{"compound": "tetragonal MgAs2", "space_group": "I4_122", "method": "DFT (r2SCAN)", "mass per unit volume [g cm⁻³]": 3.98, "energy above the convex hull of competing phases [meV per atom]": 46, "cohesion energy [eV/atom]": 2.91}